1. zinc blende GaSb, pair made of a Sb vacancy and a Be dopant on a Ga site (V_Sb–Be_Ga), global-minimum configuration found for each charge state: HSE06 (remark: not checked against measurements) transition level above the valence band top at a hydrostatic volume change of -1.5% (+2/0) 0.003 eV, transition level above the valence band top at a hydrostatic volume change of +1.5% (+2/0) 0.213 eV, transition level above the valence band top at +2% biaxial strain in the (001) plane in the most favourable orientation (+2/0) 0.095 eV, transition level above the valence band top at +1% strain under uniaxial stress along [110] in the most favourable orientation (+2/0) 0.100 eV
2. monoclinic Ga2O3, pair made of a Zr dopant on a Ga site and a Be dopant on a Ga site (Zr_Ga–Be_Ga), global-minimum configuration found for each charge state: HSE06 (remark: the supercell may bias an open shell's anisotropy; its two charges lie on unlike sites or axes; not checked against measurements) transition level above the valence band top at a hydrostatic volume change of -1.5% (+1/0) 0.650 eV, transition level above the valence band top at a hydrostatic volume change of +1.5% (+1/0) 0.738 eV, transition level above the valence band top at -2% biaxial strain in the (001) plane (+1/0) 0.699 eV, transition level above the valence band top at +2% biaxial strain in the (001) plane (+1/0) 0.605 eV, transition level above the valence band top at -1% strain under uniaxial stress along [100] (+1/0) 0.703 eV, transition level above the valence band top at +1% strain under uniaxial stress along [100] (+1/0) 0.685 eV
3. 4H-SiC (P63mc), N on C's site next to interstitial N, in its lowest form at each charge: HSE06 (remark: the pair may not be bound; not checked against measurements) transition level above the valence band top at a hydrostatic volume change of -1.5% (+2/+1) 0.389 eV, transition level above the valence band top at a hydrostatic volume change of +1.5% (+2/+1) 0.363 eV, transition level above the valence band top at -2% biaxial strain in the (001) plane (+2/+1) 0.410 eV, transition level above the valence band top at +2% biaxial strain in the (001) plane (+2/+1) 0.190 eV, transition level above the valence band top at -1% strain under uniaxial stress along [100] in the most favourable orientation (+2/+1) 0.300 eV, transition level above the valence band top at +1% strain under uniaxial stress along [100] in the most favourable orientation (+2/+1) 0.330 eV
4. m-HfO2, pair made of an O vacancy and a La dopant on a Hf site (V_O–La_Hf), global-minimum configuration found for each charge state: HSE06 (remark: the supercell may bias an open shell's anisotropy; not checked against measurements) transition level above the valence band top at a hydrostatic volume change of -1.5% (0/-1) 4.636 eV, transition level above the valence band top at a hydrostatic volume change of +1.5% (0/-1) 4.573 eV, transition level above the valence band top at -2% biaxial strain in the (001) plane (0/-1) 4.727 eV, transition level above the valence band top at +2% biaxial strain in the (001) plane (0/-1) 4.515 eV, transition level above the valence band top at -1% strain under uniaxial stress along [100] (0/-1) 4.639 eV, transition level above the valence band top at +1% strain under uniaxial stress along [100] (0/-1) 4.554 eV
5. corundum (Al2O3), In dopant on an Al site (In_Al), global-minimum configuration found for each charge state: HSE06 (remark: the supercell may bias an open shell's anisotropy; not checked against measurements) transition level above the valence band top at a hydrostatic volume change of -1.5% (+1/0) 0.225 eV, transition level above the valence band top at a hydrostatic volume change of +1.5% (+1/0) 0.275 eV, transition level above the valence band top at -2% biaxial strain in the (001) plane (+1/0) 0.127 eV, transition level above the valence band top at +2% biaxial strain in the (001) plane (+1/0) 0.186 eV, transition level above the valence band top at -1% strain under uniaxial stress along [100] in the most favourable orientation (+1/0) 0.231 eV, transition level above the valence band top at +1% strain under uniaxial stress along [100] in the most favourable orientation (+1/0) 0.253 eV
6. cubic C (Fd-3m, No. 227), pair made of a C interstitial and substitutional Si (C_i–Si_C), global-minimum configuration found for each charge state: HSE06 transition level above the valence band top at a hydrostatic volume change of -1.5% (+1/0) 0.928 eV, transition level above the valence band top at a hydrostatic volume change of +1.5% (+1/0) 0.915 eV, transition level above the valence band top at -2% biaxial strain in the (001) plane in the most favourable orientation (+1/0) 0.685 eV, transition level above the valence band top at +2% biaxial strain in the (001) plane in the most favourable orientation (+1/0) 0.649 eV, transition level above the valence band top at -1% strain under uniaxial stress along [110] in the most favourable orientation (+1/0) 0.872 eV, transition level above the valence band top at +1% strain under uniaxial stress along [110] in the most favourable orientation (+1/0) 0.842 eV
7. fluorite CaF2, pair made of a La dopant on a Ca site and a La dopant on a Ca site (La_Ca–La_Ca), global-minimum configuration found for each charge state: HSE06 (remark: the spin is unsure; the supercell may bias an open shell's anisotropy; not checked against measurements) transition level above the valence band top at a hydrostatic volume change of -1.5% (+1/0) 7.981 eV, transition level above the valence band top at a hydrostatic volume change of +1.5% (+1/0) 7.943 eV, transition level above the valence band top at -2% biaxial strain in the (001) plane in the most favourable orientation (+1/0) 7.832 eV, transition level above the valence band top at +2% biaxial strain in the (001) plane in the most favourable orientation (+1/0) 7.757 eV, transition level above the valence band top at -1% strain under uniaxial stress along [110] in the most favourable orientation (+1/0) 7.929 eV, transition level above the valence band top at +1% strain under uniaxial stress along [110] in the most favourable orientation (+1/0) 7.939 eV
8. ZB GaAs, pair made of a S dopant on an As site and a Ga-on-As antisite defect (S_As–Ga_As), global-minimum configuration found for each charge state: HSE06 transition level above the valence band top at a hydrostatic volume change of -1.5% (0/-1) 0.509 eV, transition level above the valence band top at a hydrostatic volume change of +1.5% (0/-1) 0.500 eV, transition level above the valence band top at -2% biaxial strain in the (001) plane in the most favourable orientation (0/-1) 0.495 eV, transition level above the valence band top at +2% biaxial strain in the (001) plane in the most favourable orientation (0/-1) 0.397 eV, transition level above the valence band top at -1% strain under uniaxial stress along [110] in the most favourable orientation (0/-1) 0.482 eV, transition level above the valence band top at +1% strain under uniaxial stress along [110] in the most favourable orientation (0/-1) 0.487 eV
9. zircon-type HfSiO4, pair made of an O vacancy and a Ti dopant on a Hf site (V_O–Ti_Hf), global-minimum configuration found for each charge state: HSE06 (remark: the supercell may bias an open shell's anisotropy; not checked against measurements) transition level above the valence band top at a hydrostatic volume change of -1.5% (+1/0) 3.618 eV, transition level above the valence band top at a hydrostatic volume change of +1.5% (+1/0) 4.044 eV, transition level above the valence band top at -2% biaxial strain in the (001) plane (+1/0) 3.460 eV, transition level above the valence band top at -1% strain under uniaxial stress along [100] in the most favourable orientation (+1/0) 3.828 eV, transition level above the valence band top at +1% strain under uniaxial stress along [100] in the most favourable orientation (+1/0) 4.002 eV
10. wurtzite GaN (P63mc, No. 186), pair made of a Zn dopant on a Ga site and a F dopant on a N site (Zn_Ga–F_N), global-minimum configuration found for each charge state: HSE06 (remark: not checked against measurements) transition level above the valence band top at a hydrostatic volume change of -1.5% (+1/-1) 3.167 eV, transition level above the valence band top at -2% biaxial strain in the (001) plane (+1/-1) 3.001 eV, transition level above the valence band top at -1% strain under uniaxial stress along [100] in the most favourable orientation (+1/-1) 3.073 eV, transition level above the valence band top at +1% strain under uniaxial stress along [100] in the most favourable orientation (+1/-1) 3.134 eV
11. zinc blende ZnSe (F-43m, No. 216), Pb dopant on a Zn site (Pb_Zn), global-minimum configuration found for each charge state: HSE06 (remark: not checked against measurements) transition level above the valence band top at a hydrostatic volume change of -1.5% (+1/0) 0.904 eV, transition level above the valence band top at a hydrostatic volume change of +1.5% (+1/0) 0.878 eV, transition level above the valence band top at -2% biaxial strain in the (001) plane (+1/0) 0.842 eV, transition level above the valence band top at +2% biaxial strain in the (001) plane (+1/0) 0.776 eV, transition level above the valence band top at -1% strain under uniaxial stress along [110] (+1/0) 0.848 eV, transition level above the valence band top at +1% strain under uniaxial stress along [110] (+1/0) 0.860 eV